Simulation summary

1. the reaction CC(O)CHC(CF3)O* → CHC(CF3)O* + CCO* on Ru(0001): optB88-vdW//rev-vdW-DF2 (remark: not checked against measurements) reaction energy with each species adsorbed separately -0.43 eV
2. a-Si3N4 surface bearing 4.3 NH2 groups and 4.3 NH groups per nm², reaction [C5H7O2]* + HfCp(OMe)3 → OMe* + [C5H7O2]Hf(C5H5)(OMe)2 (HfCp(OMe)3 = (cyclopentadienyl)trimethoxohafnium) at a full inhibitor layer of acetylacetone (enol) (bound by Hacac + NH2* → C5H7O2* + NH3; 3.4 per nm²), less one molecule per cell,, surface cell area 1.16 nm²: HSE06-D3(BJ)//r²SCAN+rVV10 (remark: not checked against measurements; its edge-sharing tetrahedra may be unusually reactive; one patch of a glass that a learned potential made; the slab has a lower form) E(adsorbed products) − E(separated reactants) -1.63 eV, energy of the separated products relative to the separated reactants -0.41 eV
3. amorphous Al2O3 with 7.2 OH per 100 Å² of surface, reaction SiMe2(tBu)(NMe2) → SiMe2(tBu)* + NMe2* (SiMe2(tBu)(NMe2) = (tert-butyl)(dimethylamino)dimethylsilane), surface cell area 1.11 nm²: ωB97M-V//r²SCAN+rVV10 (remark: not checked against measurements; one patch of a glass that a learned potential made; other bonds change too; the slab has a lower form) E(adsorbed products) − E(separated reactants) -1.06 eV
4. reaction SiI* → I* + Si* on Mo/Si-terminated tetragonal MoSi2(110): r²SCAN+rVV10//rev-vdW-DF2 (remark: not checked against measurements) reaction energy with each species adsorbed separately -0.42 eV
5. elementary step N2H4* + * → NH2NH* + H* on Rh(111): rev-vdW-DF2 (remark: not checked against measurements) reaction energy with each species adsorbed separately -0.40 eV
6. the reaction AlHF* → AlF* + H* on Al/Ir-terminated IrAl(110): r²SCAN+rVV10//rev-vdW-DF2 (remark: this method puts whole depositions too far uphill; a bond is so stretched that an adsorbate may be little more than its pieces) reaction energy with each species adsorbed separately -0.10 eV
7. amorphous phase of Hf2Si2O5N2, reaction Si-O + HF → Si-F + H-O of one molecule with one Si-O bond, average of 3 typical bonds: r²SCAN on r²SCAN+rVV10 geometries (remark: the same calculation in r2SCAN+rVV10 missed its lab check on reaction energies; a learned potential made the glass; the search is unsure in glasses with a metal; many such bonds gave no path; at some sites the attacked bond doesn't fully break) product-state energy with the free molecule plus empty glass as the zero of energy (negative = more stable) -0.03 eV
8. hydrogenated amorphous silicon, with 10% H (modelled as H12Si108), reaction Si-Si + H2 → Si-H + H-Si of one molecule with one Si-Si bond, at one 2.43 Å bond picked for a low product, with the attacked Si bonded to 4 Si, and the leaving Si to 4 Si at angles of 62°, 91° and 119° to the bond: PBE0-D3(BJ) on r²SCAN+rVV10 geometries (remark: the same calculation in r2SCAN+rVV10 missed its lab check on reaction energies; a learned potential made the glass; some cells of the glass have a lower form) product-state energy with the free molecule plus empty glass as the zero of energy (negative = more stable) -1.42 eV